DFT results

| Formula | Case | Functional | Remark | Barrier height for polarization switching [meV per formula unit] |
|---|---|---|---|---|
| wurtzite ZnO with Mg on 66.7% of the cation sites | (0001) film at +2% biaxial strain, one quasi-random Mg32Zn16O48 cell, lowest unconstrained path found for polarization reversal in 48 formula units | HSE06 on r2SCAN+rVV10 geometries | not checked against measurements; its saddle is one of uniform reversal | 62.4 |